First-principles data

When the band of the Si-O stretch of OH bonded to Si (2 modes per cell) at the reacting site after the step Hf-O-H* + GaMe3 → Hf-O-GaMe2* + CH4 (earlier: HfCl4 binds at O-H and loses Cl as HCl, then H2O replaces the grafted group's Cl with OH, releasing HCl (three times)) on α-cristobalite SiO2(101) with 4.9 single silanols per nm² (1.6 nm² cell) is calculated with rev-vdW-DF2 (remark: the product may have lower forms), the average length of the stretching bonds is 1.628 angstrom.